Computed values

Formula  Space group  System  Functional  Remark  Result
chalcopyrite SnMgAs$_2$  -  point defect V$_{\mathrm{As}}^{0}$, 32-atom cell  DFT (r2SCAN)  doubtful  net spin magnetization integrated over the cell 0.997 μB
zirconium trialuminide  Fmmm, orthorhombic  -  SCAN  -  density of states N(E) averaged over approximately E$_F$ ± 0.4 eV 0.271 states/eV per atom
HfO2  Pca21  (100) surface, 7.8 Å film  PET-MAD-S 1.6 (machine-learned potential)  -  surface energy per unit area 1.49 J/m^2
Pb$_6$S$_3$SeTe$_2$(110) surface  P2/m, monoclinic  7.6 Å film  DFT (LDA)  -  EA 4.32 eV
w-boron nitride  P6$_3$mc, hexagonal  point defect N$_{\mathrm{i}}^{0}$, 36-atom cell, B-rich  WC  doubtful: it includes the strain energy of another functional's geometry  formation energy 11.37 eV
tungsten mononitride  P6$_3$/mmc, hexagonal  point defect V$_{\mathrm{N}}^{0}$, 32-atom cell  DFT (PBEsol)  -  density of states N(E) averaged over approximately E$_F$ ± 0.4 eV 0.357 states/eV per atom
MoW$_2$Nb$_2$(100) surface  C2/m, monoclinic  6.6 Å film  DFT (PBE)  -  work function φ 4.26 eV
CoFe$_3$(010) surface  Cmmm, orthorhombic  4.0 Å film  DFT (PBE)  -  total magnetic moment per atom 2.48 μB/atom
bismuth phosphate(001) surface  Cmcm, orthorhombic  10.8 Å film  DFT (r2SCAN)  -  ionisation energy 7.53 eV
beta-silicon nitride  -  point defect Bi$_{\mathrm{Si}}$, 1 in 12  DFT (PBEsol)  -  cell length a 7.763 Å; lattice parameter c 2.978 Å; average distance from the dopant site to its 4 nearest neighbors 2.116 Å; per-atom volume change ΔV/V$_0$ 5.794 %
spinel cadmium stannate  -  point defect V$_{\mathrm{Cd}}^{0}$, 28-atom cell, from the pure elements  DFT (PBE)  doubtful: it includes the strain energy of another functional's geometry  formation energy 5.10 eV
cattierite (cobalt disulfide)  -  (001)-oriented surface, 5.4 Å film  DFT (PBEsol)  -  total magnetic moment per atom 0.33 μB/atom
ordered CdS$_{0.5}$Se$_{0.5}$(11-20) surface  R-3m, rhombohedral  4.0 Å film  DFT (PBE)  -  calculated E$_{gap}$ 1.06 eV
Hf2SnS6  C2/m  -  r²SCAN+D3(BJ)  -  average volume per atom 22.6 Å3/atom
AgCu2Sn  Cmcm  (001) surface, 11.0 Å film  DFT (PBEsol)  -  surface energy per unit area 0.97 J/m^2
Re3MoO12  P4/mmm  -  DFT (r2SCAN)  -  cell length a 5.312 Å; lattice parameter c 7.511 Å